Simulation summary

formula	system	functional	remark	log10 of the equilibrium fractional coverage by the intact molecule, ignoring reactions (250 °C)
HfO2 (amorphous, bare surface)	MoF6 adsorbed, 10 Pa gas pressure, 1.19 nm² cell	transition-state theory on rev-vdW-DF2//r2SCAN+rVV10	this method missed its lab check on desorption; a lower, reacted state exists; includes a rearrangement of the surface; one patch of a glass that a learned potential made	0.0